Simulation summary

We ran HSE06+D3 on a sheet of HfSe2 (R-3m) (2 layers) and found that its computed electronic band gap is 1.2 eV. As measured, bulk HfSe2 (1T) has a band gap of 1.1 eV (indirect).

When a Ti atom occupying a Ca lattice site (TiCa) (11-fold site) in Ca₃SiO (Imma, No. 74) (16.7% Ti-doped) is calculated with r2SCAN, the net μ_spin per cell is 2 Bohr magnetons and the largest local magnetic moment (spin contribution) is 1.216 Bohr magnetons.

When a (110)-oriented surface of indium sulfide In₅S₇ (C2/m, No. 12) (3.6 Å thick film) is calculated with r2SCAN+SOC, the E_vac − EF is 5.0 eV.

We ran r2SCAN on Zr4SeS (C2/m) and found that its computed electronic band gap is 0.0 eV.